Computed values

At the MACE-MPA-0 (machine-learned potential) level, a Fe substitutional on Cr in V3Cr2 [I4/mmm] (1/10 substitution) shows a substitution energy of -0.25 eV.

According to BLYP, an In substitutional on Mg in wurtzite-derived Mg2PN3 (1/16 substitution) has a net spin magnetization integrated over the cell of 0.999 μB and a maximum spin magnetic moment on a single atom of 0.255 μB.

At the DFT-r2SCAN level, the (10-10) surface of ZrNbAlC [P-3m1] (8.3 Å film) shows a mean nearest-neighbor separation of 2.338 Å, a film thickness (nucleus to nucleus) of 6.968 Å and a shortest interatomic distance of 2.138 Å.

According to SOGGA, the (100) facet of ZnInNO [Pca21] (slab thickness = 14.7 Å) has an IP of 5.30 eV.